Task: estimate the ωB97M-V/SMD//B3LYP-D4 result for the silicon nitride cluster model Si(NHSiH3)2(OH)-NHSiH3 in the second intermediate state of its Si–N bond-breaking reaction with aqueous H2PO4⁻ (3 further explicit waters, etchant at 1 mol/L, associative path; at this point: adduct).
Answer: WBI of the Si–N bond to the leaving group 0.37, IAO partial charge of the central Si 1.74 e and IAO charge on the leaving N -0.93 e

Task: estimate the ωB97M-V/SMD//B3LYP-D4 result for the third intermediate in the aqueous cleavage of the Si-N bond of Si(NH2)F2-N(SiH3)2 (a cluster model of silicon nitride) by F⁻ (3 further explicit waters, etchant at 1 mol/L, associative path; at this point: adduct).
Answer: WBI of the Si–N bond to the leaving group 0.42, IAO partial charge of the central Si 1.90 e, IAO charge on the leaving N -1.14 e and WBI of the newly formed Si–O bond 0.60

Q: What does ωB97M-V/SMD//B3LYP-D4 give for the second transition state in the aqueous cleavage of the Si-N bond of Si(SiH3)(NH2)2-NHSiH3 (a cluster model of silicon-rich nitride) by F⁻ (3 further explicit waters, etchant at 1 mol/L, associative path; at this point: H transfer)?
A: The WBI of the Si–N bond to the leaving group is 0.47, the IAO partial charge of the central Si is 1.43 e and the IAO charge on the leaving N is -1.04 e.

Q: What does ωB97M-V/SMD//B3LYP-D4 give for the first transition state in the aqueous cleavage of the Si-N bond of Si(NH2)3-NHSi(CH3)3 (a cluster model of SiCN) by HF2⁻ (3 further explicit waters, etchant at 1 mol/L, associative path; at this point: Si-F forms)?
A: The WBI of the Si–N bond to the leaving group is 0.82, the IAO partial charge of the central Si is 1.74 e, the IAO charge on the leaving N is -1.16 e and the Wiberg bond index of the forming Si–F bond is 0.18.

Q: What does ωB97M-V/SMD//B3LYP-D4 give for the second transition state in the aqueous cleavage of the Si-N bond of Si(OH)3-NH2 (a cluster model of silicon nitride) by water (helped by HF) (3 further explicit waters, etchant at 1 mol/L, associative path; at this point: Si-N breaks and H transfer)?
A: The WBI of the Si–N bond to the leaving group is 0.20, the IAO partial charge of the central Si is 1.90 e and the IAO charge on the leaving N is -0.82 e.

Task: estimate the ωB97M-V/SMD//B3LYP-D4 result for the first intermediate in the aqueous cleavage of the Si-N bond of Si(NH2)2(OH)-NH2 (a cluster model of silicon nitride) by HF (3 further explicit waters, etchant at 1 mol/L, associative path; at this point: adduct).
Answer: WBI of the Si–N bond to the leaving group 0.74, IAO partial charge of the central Si 1.82 e, IAO charge on the leaving N -1.01 e and WBI of the newly formed Si–F bond 0.49

Q: What does ωB97M-V/SMD//B3LYP-D4 give for the second intermediate in the aqueous cleavage of the Si-N bond of Si(NH2)2(OH)-NHSiH3 (a cluster model of silicon nitride) by HF with acetic acid (3 further explicit waters, etchant at 1 mol/L, its parts already together, associative path; at this point: adduct)?
A: The WBI of the Si–N bond to the leaving group is 0.80, the IAO partial charge of the central Si is 1.84 e, the IAO charge on the leaving N is -1.19 e and the WBI of the newly formed Si–F bond is 0.57.

Task: estimate the ωB97M-V/SMD//B3LYP-D4 result for the third intermediate in the aqueous cleavage of the Si-N bond of SiH(NH2)2-NHSiH3 (a cluster model of hydrogen-rich nitride or polysilazane) by HF with H3O⁺ (3 further explicit waters, etchant at 1 mol/L, its parts already together, associative path; at this point: adduct).
Answer: WBI of the Si–N bond to the leaving group 0.44, IAO partial charge of the central Si 1.57 e and IAO charge on the leaving N -0.94 e

Q: What does ωB97M-V/SMD//B3LYP-D4 give for the third transition state in the aqueous cleavage of the Si-N bond of Si(NH2)3-N(SiH3)2 (a cluster model of silicon nitride) by acetic acid (3 further explicit waters, etchant at 1 mol/L, associative path; at this point: Si-O forms)?
A: The WBI of the Si–N bond to the leaving group is 0.66, the IAO partial charge of the central Si is 1.71 e, the IAO charge on the leaving N is -1.33 e and the Wiberg bond index of the forming Si–O bond is 0.16.

Q: What does ωB97M-V/SMD//B3LYP-D4 give for the TS3 structure on the aqueous-phase pathway for Si–N scission of Si(NH2)3-NHSi(CH3)3 (a molecular model of SiCN) by the OH⁻ anion (3 further explicit waters, etchant at 1 mol/L, associative path; at this point: Si-N breaks)?
A: The WBI of the Si–N bond to the leaving group is 0.21, the IAO partial charge of the central Si is 1.74 e and the IAO charge on the leaving N is -0.98 e.

Q: What does ωB97M-V/SMD//B3LYP-D4 give for the third intermediate in the aqueous cleavage of the Si-N bond of Si(NH2)3-N(CH3)SiH3 (a cluster model of SiCN) by water (helped by H3PO4) (3 further explicit waters, etchant at 1 mol/L, associative path; at this point: adduct)?
A: The WBI of the Si–N bond to the leaving group is 0.79, the IAO partial charge of the central Si is 1.76 e, the IAO charge on the leaving N is -1.02 e and the WBI of the newly formed Si–O bond is 0.76.

Q: What does ωB97M-V/SMD//B3LYP-D4 give for the first intermediate in the aqueous cleavage of the Si-N bond of SiF3-NHSiH3 (a cluster model of silicon nitride) by HF with H3PO4 (3 further explicit waters, etchant at 1 mol/L, its parts already together, associative path; at this point: adduct)?
A: The WBI of the Si–N bond to the leaving group is 0.72, the IAO partial charge of the central Si is 2.01 e and the IAO charge on the leaving N is -1.17 e.

Q: What does ωB97M-V/SMD//B3LYP-D4 give for the third transition state in the aqueous cleavage of the Si-N bond of Si(NH2)3-NHSi(OH)3 (a cluster model of silicon nitride) by F⁻ (3 further explicit waters, etchant at 1 mol/L, associative path; at this point: H transfer)?
A: The WBI of the Si–N bond to the leaving group is 0.60, the IAO partial charge of the central Si is 1.77 e and the IAO charge on the leaving N is -1.07 e.

Task: estimate the ωB97M-V/SMD//B3LYP-D4 result for the first transition state in the aqueous cleavage of the Si-N bond of Si(OH)3-NHSiH3 (a cluster model of silicon nitride) by HO2⁻ (keeping its O-O bond) (3 further explicit waters, etchant at 1 mol/L, associative path; at this point: Si-O forms).
Answer: WBI of the Si–N bond to the leaving group 0.71, IAO partial charge of the central Si 1.85 e, IAO charge on the leaving N -1.18 e and Wiberg bond index of the forming Si–O bond 0.20

Task: estimate the ωB97M-V/SMD//B3LYP-D4 result for the third intermediate in the aqueous cleavage of the Si-N bond of Si(NH2)3-NHSiH3 (a cluster model of silicon nitride) by water (helped by ethylenediamine) (3 further explicit waters, etchant at 1 mol/L, associative path; at this point: adduct).
Answer: WBI of the Si–N bond to the leaving group 0.74, IAO partial charge of the central Si 1.72 e, IAO charge on the leaving N -1.18 e and WBI of the newly formed Si–O bond 0.61

Q: What does ωB97M-V/SMD//B3LYP-D4 give for TS1 for cleavage of the Si–N bond of Si(OH)3–NHSi(OH)3 (silicon nitride cluster model) by aqueous HF (3 further explicit waters, etchant at 1 mol/L, associative path; at this point: Si-F forms)?
A: The WBI of the Si–N bond to the leaving group is 0.56, the IAO partial charge of the central Si is 1.91 e, the IAO charge on the leaving N is -0.98 e and the Wiberg bond index of the forming Si–F bond is 0.17.

Task: estimate the ωB97M-V/SMD//B3LYP-D4 result for the Si(NHSiH3)(OSiH3)(OH)–NHSiH3 molecule in water (before any attack on the bond shown by the dash).
Answer: WBI of the Si–N bond to the leaving group 0.77, IAO partial charge of the central Si 1.85 e, IAO charge on the leaving N -1.20 e, HOMO energy -9.837 eV and lowest virtual orbital energy ε_L (possibly a diffuse state) 0.784 eV

Q: What does ωB97M-V/SMD//B3LYP-D4 give for the second transition state in the aqueous cleavage of the Si-N bond of Si(NH2)2F-NHSiH3 (a cluster model of silicon nitride) by OH⁻ (2 further explicit waters, etchant at 1 mol/L, associative path; at this point: H transfer)?
A: The WBI of the Si–N bond to the leaving group is 0.46, the IAO partial charge of the central Si is 1.78 e and the IAO charge on the leaving N is -1.03 e.

Task: estimate the ωB97M-V/SMD//B3LYP-D4 result for the second transition state in the aqueous cleavage of the Si-N bond of Si(SiH3)(NH2)2-NHSiH3 (a cluster model of silicon-rich nitride) by acid hydrolysis with H3O⁺ (3 further explicit waters, etchant at 1 mol/L, associative path; at this point: H transfer).
Answer: WBI of the Si–N bond to the leaving group 0.77, IAO partial charge of the central Si 1.37 e and IAO charge on the leaving N -1.17 e

Q: What does ωB97M-V/SMD//B3LYP-D4 give for the sixth transition state in the aqueous cleavage of the Si-N bond of SiF3-NHSiH3 (a cluster model of silicon nitride) by water (helped by H2PO4⁻) (3 further explicit waters, etchant at 1 mol/L, associative path; at this point: Si-O forms)?
A: The WBI of the Si–N bond to the leaving group is 0.46, the IAO partial charge of the central Si is 1.98 e, the IAO charge on the leaving N is -0.95 e and the Wiberg bond index of the forming Si–O bond is 0.08.

Q: What does ωB97M-V/SMD//B3LYP-D4 give for the fourth transition state in the aqueous cleavage of the Si-N bond of Si(NH2)2F-NHSiH3 (a cluster model of silicon nitride) by NH3 (3 further explicit waters, etchant at 1 mol/L, associative path; at this point: H transfer)?
A: The WBI of the Si–N bond to the leaving group is 0.50, the IAO partial charge of the central Si is 1.76 e and the IAO charge on the leaving N is -1.01 e.

Q: What does ωB97M-V/SMD//B3LYP-D4 give for the fifth intermediate in the aqueous cleavage of the Si-N bond of Si(CH3)(NH2)2-NHSiH3 (a cluster model of SiCN) by HF (3 further explicit waters, etchant at 1 mol/L, associative path; at this point: adduct)?
A: The WBI of the Si–N bond to the leaving group is 0.45, the IAO partial charge of the central Si is 1.70 e and the IAO charge on the leaving N is -0.95 e.

Q: What does ωB97M-V/SMD//B3LYP-D4 give for the first transition state in the aqueous cleavage of the Si-N bond of Si(NH2)2F-NHSiH3 (a cluster model of silicon nitride) by HO2⁻ (keeping its O-O bond) (3 further explicit waters, etchant at 1 mol/L, associative path; at this point: Si-O forms)?
A: The WBI of the Si–N bond to the leaving group is 0.78, the IAO partial charge of the central Si is 1.84 e, the IAO charge on the leaving N is -1.19 e and the Wiberg bond index of the forming Si–O bond is 0.08.

Task: estimate the ωB97M-V/SMD//B3LYP-D4 result for the second transition state in the aqueous cleavage of the Si-N bond of Si(NH2)3-N(CH3)2 (a cluster model of SiCN) by acid hydrolysis with H3O⁺ (3 further explicit waters, etchant at 1 mol/L, associative path; at this point: 3 H transfers).
Answer: WBI of the Si–N bond to the leaving group 0.36, IAO partial charge of the central Si 1.71 e and IAO charge on the leaving N -0.47 e